Computed values

| Compound | Space group | Method | d ln M/d ln V | B [GPa] |
|---|---|---|---|---|
| Cr7Mn | R-3m, No. 166 | r²SCAN | 1.65 | 81.9 |
| V5W2Cr | I4/mmm, No. 139 | r²SCAN | 15.1 | 185 |
| FePt6In | P4/mmm, No. 123 | r²SCAN | 0.26 | 232 |
| Ti3Fe4Si4 | Immm, No. 71 | r²SCAN | 1.77 | 151 |
| FeCu3Zn4 | P4/mmm, No. 123 | r²SCAN | 0.68 | 133 |
| CsNi2F6 | Fd-3m | r2SCAN+U | 0.30 | 69.1 |
| La3TiAl8 | R3m, No. 160 | r²SCAN | 1.40 | 73.2 |
| VCr3 | Immm, No. 71 | r²SCAN | 2.24 | 113 |